Computed values

r²SCAN run on K₆Mg₃As₄S₁₂ (I-43d, #220), (100) slab (remark: perhaps lowered by a distortion) finished: surface energy σ = 0.25 J m⁻²
r2SCAN+rVV10 run on SnTe (P63mc), (10-10) surface (remark: perhaps lowered by a distortion) finished: surface energy σ = 0.37 J m⁻²